DFT results

monoclinic Ga2Au2SeS3 in Cm
functional: DFT-PBEsol
hole effective mass mh* harmonically averaged over directions: 0.548 m_0
VRH shear modulus G: 10.47 GPa
Young's modulus (Voigt–Reuss–Hill average): 28.37 GPa
maximum zone-centre phonon frequency ω_max of the modelled cell: 366.9 cm⁻¹
alloy formation enthalpy from the I-42m parent compounds AuGaSe2 and AuGaS2: 1.117 meV/atom
Poisson's ratio (Hill): 0.355

monoclinic Cd2Cs2SPo2 in C2/m
functional: mBEEF
hole effective mass mh* harmonically averaged over directions: 0.429 m_0